Calculated properties

NiCu2 (P-3m1), +1.5% uniaxial strain along [11-20]
functional: DFT-PBEsol
density of states within about 0.2 eV of the Fermi level: 0.597 states/eV per atom
mean Fermi velocity: 4.734 10⁵ m/s
energy relative to the unstrained cell: 1.693 meV/atom
uniaxial stress, positive in tension: 3.062 GPa

KHI₂ (I4/mcm)
functional: PBEsol+D3(BJ)
volume: 31.0 Å³/atom

Al₄Co₅Si (P4/mmm)
functional: SevenNet-0 (machine-learned potential)
volume: 11.4 Å³/atom

W₂TaTi (F4̄3m)
functional: vdW-DF3-opt2
volume: 16.3 Å³/atom

CdB₂GeO₆ (R3̄)
functional: B1WC
theoretical smallest direct gap: 5.445 eV

Pd₃TeS₃Se₂ (Cm)
functional: r2SCAN+D3(BJ)+SOC
remark: doubtful: the average over energy may be far from the value at the Fermi level itself, and can even change the other way
density of states within about 0.2 eV of the Fermi level: 0.378 states/eV per atom

AlGaSeS (P3m1), -3% biaxial strain parallel to (0001)
functional: GW (G0W0@r2SCAN)
theoretical smallest direct gap: 3.649 eV

Mg2ScPd (F-43m)
functional: MACE-MPA-0 (machine-learned potential)
volume: 19.4 Å³/atom